{"formula": "(010) TiPtSi2 surface", "sg": "Pmn21", "case": "16.7 Å film", "xc": "PET-OMat-S (machine-learned potential)", "surface energy γ [J m⁻²]": 1.5}
{"formula": "CaIn2Ge2", "sg": "P-3m1", "case": "(11-20) surface, 8.9 Å film", "xc": "DFT-HSE06", "remark": "doubtful: it includes the strain energy of another functional's geometry", "surface energy γ [J m⁻²]": 0.7}
{"formula": "Mo3SiGe5", "sg": "C2", "xc": "DFT (LDA)", "remark": "doubtful: it includes the strain energy of another functional's geometry", "E_mix (ref. MoSi2 and MoGe2, both P6222) [meV per atom]": 12.38}
{"formula": "epsilon-indium(II) selenide", "sg": "P-6m2", "case": "Zn dopant on an In site (ZnIn) (site 2 of 2), 1 in 16", "xc": "HSE06+D3(BJ)", "remark": "doubtful", "total spin moment per cell [μB]": 0.500, "maximum local spin moment [μB]": 0.070}
{"formula": "Ti3Ge2", "sg": "P4/mbm", "case": "(100) surface, 10.1 Å film", "xc": "WC", "WF [eV]": 3.5}
{"formula": "TiRh8", "case": "(110)-cut slab, about 11 Å thick ({100} on the underlying cubic axes)", "xc": "vdW-DF2", "calculated band gap [eV]": 0.0}
{"formula": "(110) Zr4CN3 surface", "sg": "P4/mmm", "case": "11.5 Å film", "xc": "DFT (LDA)", "WF [eV]": 3.0}
{"formula": "BaSr2FeO5", "case": "(010)-cut slab, about 12 Å thick (on the ordered crystal's own axes), with S for the outermost O", "xc": "vdW-DF-cx", "total magnetic moment per atom [μ_B/atom]": 0.4}